Computed values

## W$_4$CaC$_4$ in I4/m, no. 87
PBEsol results
volume: 12.4 Å³/atom

## PdCuTe$_2$ in P$\bar{3}$m1, no. 164
r2SCAN results
phonon-limited resistivity at 300 K along the best direction in r2SCAN: 17.62 μΩ cm
ratio of the highest to the lowest resistivity by direction in r2SCAN: 1.06
phonon-limited resistivity at 77 K by Ziman's formula in r2SCAN: 3.85 μΩ cm
rise of the phonon-limited resistivity with temperature at 300 K in r2SCAN: 0.343 % per K
Drude lifetime of the electrons at 300 K in r2SCAN: 6.2 fs
plasma energy in r2SCAN: 6.54 eV

## AuNa$_2$P in Cmcm, no. 63, temperature: 600, bands: hse06, carriers: electrons, doping: 19
strained cells' levels (r2SCAN, without spin-orbit coupling) results
electrons' deformation potential: 1.8 eV

## LiCaPO4 in P31c
PBEsol results
net magnetic moment: 0.00 μB/atom